{"formula": "non-defect Si-O bond near the interface of a-SiO2 covered by a-Al2O3", "case": "0.4 Å into the amorphous Al2O3 from interface 1, total charge 0, reaction: among the atoms of Si-O + a free H atom, a step that breaks Al-O, Al-O and Al-O and forms Al-O and O-H", "xc": "HISS", "remark": "one path at one site in one model; not checked against measurements", "initial-state energy vs. neutral site plus a gas-phase H atom [eV]": 0.06, "product-state energy relative to the neutral site and a H atom in vacuum [eV]": 1.15}
{"formula": "an O vacancy near the interface of orthorhombic HfO2(100) on amorphous SiO2", "case": "5.0 Å into the amorphous SiO2 from interface 1, total charge 0, reaction: Si-Si + a free H atom → Si• + H-Si, or a bridge of H", "xc": "HSE06", "remark": "one path at one site in one model; an end point may not be fully relaxed; may include a change elsewhere in the stack; not checked against measurements", "initial-state energy vs. neutral site plus a gas-phase H atom [eV]": 0.04}
{"formula": "single O vacancy in the near-interface region of an amorphous SiO2/(-201)-oriented β-Ga2O3 structure", "case": "5.1 Å into the amorphous SiO2 from interface 1, total charge 0, reaction: Si-Si + a free H atom → Si• + H-Si, or a bridge of H", "xc": "HSE06", "remark": "one path at one site in one model; not checked against measurements", "initial-state energy vs. neutral site plus a gas-phase H atom [eV]": 0.19, "relative energy of the transition state, referenced to the neutral site plus a free H atom [eV]": 0.22, "product-state energy relative to the neutral site and a H atom in vacuum [eV]": -1.08}
{"formula": "vacant O site near the interface of SiO2 on 4H-SiC (0001) and (000-1)", "case": "5.2 Å into the amorphous SiO2 from interface 1, the Si face, (0001), of 4H-SiC against SiO2, total charge 0, reaction: Si-Si + a free H atom → Si• + H-Si, or a bridge of H", "xc": "LC-ωPBE", "remark": "one path at one site in one model; not checked against measurements", "initial-state energy vs. neutral site plus a gas-phase H atom [eV]": 0.08, "product-state energy relative to the neutral site and a H atom in vacuum [eV]": -2.03}